W-doped InGaZnO4 (R3m, 11.1% of Ga sites substituted, 1.4×10²¹ cm⁻³), Ga and Zn on separate crystal planes, periodically arranged neutral dopants, cell fixed to the undoped r2SCAN one, site point group m, spin-orbit interaction omitted
functional: TASK on r2SCAN geometries
remark: not checked against measurements; another form is close in energy, and other methods may prefer it; the mass is rough, as the band is strongly mixed
band velocity relative to the undoped band's (corrected for the array's band folding, at the Fermi surface): 0.84

Ge (Fd-3m) doped with 0.781 at.% substitutional Sn (3.4×10²⁰ cm⁻³), periodically doped with neutral impurities, r2SCAN cell parameters from before doping, excluding SOC, CB edge read at the L point
functional: LAK on r2SCAN geometries
remark: not checked against measurements
band velocity relative to the undoped band's (corrected for the array's band folding, conduction band, at the level that one electron per dopant would reach): 1
spectral weight kept by the unfolded band (conduction band, at the level that one electron per dopant would reach): 99 %
share of the band on Sn (conduction band, at the level that one electron per dopant would reach): 0.4 %
share of the band on the replaced atom before doping (conduction band, at the level that one electron per dopant would reach): 0.8 %

W-site-doped 2H-WSe2 (P63/mmc) with an atomic ratio V/(W + V) of 3.12% (5.0×10²⁰ cm⁻³), bulk layered structure, periodically repeated neutral impurities, r2SCAN+rVV10 lattice of the pure host, spin-orbit coupling not included
functional: TASK on r2SCAN+rVV10 geometries
remark: not checked against measurements
band velocity relative to the undoped band's (corrected for the array's band folding, at the Fermi surface): 0.95
spectral weight kept by the unfolded band (at the Fermi surface): 72 %
share of the band on V (at the Fermi surface): 14 %
share of the band on the replaced atom before doping (at the Fermi surface): 2.3 %